Computed values

At the mBEEF level, CaS₂Y [P6₃/mmc, #194] shows a density of states within about 0.2 eV of the Fermi level of 0.361 states/eV per atom. According to hybrid DFT (HSE06), Cd₆HfO₈ [Fm3̄m, #225] has a bulk modulus of 126 GPa. At the HLE16 level, AsGePb₃Sb₃Sr₂ [Cm, #8] (remark: doubtful: the gap is so narrow that the bands may be inverted) shows a mean electron effective mass of 0.34 m_e. At the DFT (r2SCAN) level, Al₃AsGaN₂Sb [Pmm2, #25] shows a density of states within about 0.4 eV of the Fermi level of 0.154 states/eV per atom and a highest zone-centre vibration of the computed cell of 773.2 cm⁻¹. At the DFT (r2SCAN) level, CaIrLaSr₂ [P4/mmm, #123] shows a lattice constant a of 6.068 Å, a lattice constant c of 5.502 Å, a density of 4.478 g/cm³ and a mean distance to the nearest neighbour of 3.133 Å. According to DFT (LDA), CdTe₃Zn₂ [Cc, #9] has a mean electron effective mass of 0.06 m_e. According to DFT (LDA), CdMg₂Se₂Te [Cc, #9] has a volume of 28.1 Å³/atom. At the DFT-PBEsol level, InAl2PAs2 [I-4m2] (remark: doubtful) shows a static dielectric constant of 12.9. At the hybrid DFT (HSE06) level, BaGe₃Rh [Fmm2, #42] shows a calculated band gap of 0.00 eV. According to PET-OMat-S (machine-learned potential), CaZrIr2 [P4/mmm] has a formation energy of -0.64 eV/atom. According to DFT (r2SCAN), Mg₅Sc₃ [I4/mmm, #139] has a resistivity from phonons at 300 K (in the basal plane) of 33.40 μΩ cm, a resistivity from phonons at 300 K (along c) of 23.66 μΩ cm, an electron-phonon coupling constant λ of 0.286 and an electrons' mean free path at 300 K of 6.447 nm. According to DFT (LDA), chalcopyrite BeGeN₂ has a shear modulus (Hill average) of 147.8 GPa, a Young's modulus (Hill average) of 360.3 GPa, an elastic constant C11 of 331.7 GPa, an elastic constant C12 of 151.9 GPa and an elastic constant C13 of 149.7 GPa. According to DFT (r2SCAN), K₅P₂Rb [P3m1, #156] (+0.75% (0001) biaxial strain) (remark: without LO-TO splitting) has a highest zone-center phonon frequency of 175 cm-1. At the r2SCAN+rVV10 level, NiGa2S4 [C2/m] (-4.5% uniaxial strain along [010]) shows a volume of 18.9 Å³/atom. At the DFT-PBEsol level, AlO₂Rb [I4̄2d, #122] shows a static dielectric constant of 9.6. At the r2SCAN+D4 level, CaGa₂NP₃Si [Cm, #8] (remark: doubtful) shows a mean electronic relative permittivity of 9.526 and a long-wavelength refractive index (mean over directions) of 3.086.